Computed values

- SnZn₂SiAs₄ (I4̄): harmonic phonons in HSE06 (as a correction to r2SCAN's) one-dimensional root-mean-square displacement of tin at 298 K (HSE06) 0.091 Å, mean vibration frequency ⟨ω⟩ of tin atoms at the HSE06 level 141 cm^-1